Computed values

SrCaAu2P2 [P-3m1, No. 164] | PBEsol | bulk modulus B: 76 GPa
LuRhAu2 [P4/mmm] | BEEF-vdW | bulk modulus B: 124 GPa
ScIn2N3 [Cmc21, No. 36] | PET-OMAD-S+D3(BJ) (machine-learned potential) | bulk modulus B: 143 GPa
Mg2Sn3S3Se2 [R-3m, No. 166] | PBEsol | bulk modulus B: 63 GPa
Ti4CN3 [Amm2, No. 38] | SevenNet-l3i5 (machine-learned potential) | bulk modulus B: 255 GPa
AgCuAl6 [P4/mmm, No. 123] | PET-MAD-S 1.6 (machine-learned potential) | bulk modulus B: 97 GPa
Ta2Nb3CN4 [P3m1] | PBEsol | bulk modulus B: 335 GPa
MgCd2S2Te [P3m1, No. 156] | PBEsol | bulk modulus B: 51 GPa
Ba2IrAgC [P4/mmm, No. 123] | PBEsol | bulk modulus B: 62 GPa
Ti4WRu3 [I4/mmm] | SevenNet-l3i5 (machine-learned potential) | bulk modulus B: 220 GPa
LiNbPtZn [F-43m, No. 216] | PBEsol | bulk modulus B: 166 GPa
Zr3PtRh2Zn3 [P-62m, No. 189] | PET-OMat-S (machine-learned potential) | bulk modulus B: 139 GPa
CoPtGe [F-43m, No. 216] | PET-OMat-S (machine-learned potential) | bulk modulus B: 167 GPa
LiTi2Ir3 [P4/mmm, No. 123] | HSE06 | bulk modulus B: 217 GPa
Ga2AlP2Sb [Cm, No. 8] | PBEsol | bulk modulus B: 72 GPa
InGaAlSb3 [Pmm2] | PET-OMat-S (machine-learned potential) | bulk modulus B: 43 GPa
Y3Zn2Ga [P-3m1] | PET-OMat-S (machine-learned potential) | bulk modulus B: 59 GPa
HfZr4S10 [C2/m] | rVV10 | bulk modulus B: 39 GPa
TeSeO6 [R32], 2 + 2 superlattice | PBEsol | bulk modulus B: 112 GPa
TiCr5 [C2/m, No. 12] | PBEsol | bulk modulus B: 242 GPa
Ti2Ru3RhAl2 [P4/mmm, No. 123] | PET-OMAD-S (machine-learned potential) | bulk modulus B: 201 GPa
Ba2Ag5BiSe3S3 [Cm, No. 8] | PBEsol | bulk modulus B: 56 GPa
RuPt2NiAl4 [Cmmm, No. 65] | PBEsol | bulk modulus B: 200 GPa
ZrPdIn [P63/mmc, No. 194] | PBEsol | bulk modulus B: 133 GPa
pilsenite (Bi4Te3) | PBEsol | bulk modulus B: 41 GPa
Rb2LiIrO6 [Fm-3m, No. 225] | PBEsol | bulk modulus B: 49 GPa
MoCu2 [I4/mmm, No. 139] | PBEsol | bulk modulus B: 205 GPa
AlHF2 [C2/c, No. 15] | PBEsol | bulk modulus B: 34 GPa
Sr2MnHgO2Se2 [Cm, No. 8] | PET-OMat-S (machine-learned potential) | bulk modulus B: 50 GPa
W2SiGe [Pmmm, No. 47] | PBEsol | bulk modulus B: 221 GPa
InGaSe2 [C2/c, No. 15] | MACE-MPA-0 (machine-learned potential) | bulk modulus B: 17 GPa
CaCe2ZrO6 [R-3, No. 148] | MACE-MPA-0 (machine-learned potential) | bulk modulus B: 88 GPa